Simulation summary

Formula  System  Theory  Remark  E_TS − E_IS, with the adsorbed state as initial state (IS) [eV]  ΔE‡ relative to the separated reactants [eV]
clean Co(0001) surface  reaction C4H10O3P* + H2O → BuPO3H2 + OH* at a full inhibitor layer of butylphosphonic acid (bound by BuPO3H2 → PC4H10O3* + ½ H2; 5.4 per nm²), simulation cell cross-section 1.47 nm²  optB88-vdW//r2SCAN+rVV10  r2SCAN+rVV10 missed its lab check on layers' densities and losses; a lower path may exist; a structure isn't fully relaxed  0.93  0.93